When MgTiGa2 (P4/mmm, no. 123) is calculated with LDA, the electronic DOS in a window of about ±0.2 eV centered on the Fermi energy is 0.384 states/eV per atom and the average band velocity magnitude at EF is 5.200 10⁵ m/s.
We ran HSEsol+SOC on SrPbCu2O2S2 (P3m1, no. 156) and found that its electronic DOS in a window of about ±0.2 eV centered on the Fermi energy is 0.520 states/eV per atom.
When IrNi5 (Cmmm, no. 65) is calculated with r2SCAN+rVV10, the electronic DOS in a window of about ±0.2 eV centered on the Fermi energy is 1.144 states/eV per atom, the spin polarisation near the Fermi level is -67.65 % and the largest single-site spin moment (m_max) is 0.856 μ_B.
We ran PBEsol on HfPtNiZn (F-43m, no. 216) and found that its electronic DOS in a window of about ±0.2 eV centered on the Fermi energy is 0.560 states/eV per atom and its average band velocity magnitude at EF is 5.158 10⁵ m/s.
We ran WC on Hf4N (Cmmm) and found that its electronic DOS in a window of about ±0.2 eV centered on the Fermi energy is 0.497 states/eV per atom.
When TaWMoSi6 (Fmm2, no. 42) is calculated with HSE06, the electronic DOS in a window of about ±0.2 eV centered on the Fermi energy is 0.230 states/eV per atom.
When TaVWRu (P4mm, no. 99) is calculated with r2SCAN+D3(BJ), the electronic DOS in a window of about ±0.2 eV centered on the Fermi energy is 0.415 states/eV per atom and the average band velocity magnitude at EF is 3.612 10⁵ m/s.
We ran HSE06 on HfNbSiN (R3m, no. 160) and found that its electronic DOS in a window of about ±0.2 eV centered on the Fermi energy is 0.198 states/eV per atom and its average band velocity magnitude at EF is 4.602 10⁵ m/s.
We ran PBEsol on In3GaBi4 (I-42m, no. 121) and found that its electronic DOS in a window of about ±0.2 eV centered on the Fermi energy is 0.100 states/eV per atom.
We ran rVV10 on Tl4BiSb3 (I4/mmm, no. 139) and found that its electronic DOS in a window of about ±0.2 eV centered on the Fermi energy is 0.546 states/eV per atom.
We ran HISS on YGe3 (Cmcm) and found that its electronic DOS in a window of about ±0.2 eV centered on the Fermi energy is 0.239 states/eV per atom.
When CdPtSn (F-43m) is calculated with r2SCAN+SOC, the electronic DOS in a window of about ±0.2 eV centered on the Fermi energy is 0.393 states/eV per atom and the average band velocity magnitude at EF is 10.59 10⁵ m/s.
We ran r2SCAN on CeAu2Si2 (I4/mmm, no. 139) and found that its electronic DOS in a window of about ±0.2 eV centered on the Fermi energy is 0.998 states/eV per atom, its spin polarisation near the Fermi level is 72.81 % and its largest single-site spin moment (m_max) is 0.959 μ_B. As measured, it has an ordered moment of 1.29 μB (for Ce, neutron diffraction).
We ran PBEsol on AlP3 (R-3m, no. 166) and found that its electronic DOS in a window of about ±0.2 eV centered on the Fermi energy is 0.119 states/eV per atom, its Voigt–Reuss–Hill shear modulus is 41.15 GPa, its modulus of elasticity (Hill average) is 105.3 GPa, its elastic modulus C11 is 166.8 GPa, its elastic modulus C12 is 56.50 GPa and its elastic modulus C13 is 44.45 GPa.
When CdRhNiHg (F-43m) is calculated with rMS-RPBEl, the electronic DOS in a window of about ±0.2 eV centered on the Fermi energy is 0.374 states/eV per atom and the average band velocity magnitude at EF is 5.077 10⁵ m/s.
When MoSiC2 (R3m, no. 160) is calculated with HSE06, the electronic DOS in a window of about ±0.2 eV centered on the Fermi energy is 0.259 states/eV per atom and the average band velocity magnitude at EF is 4.126 10⁵ m/s.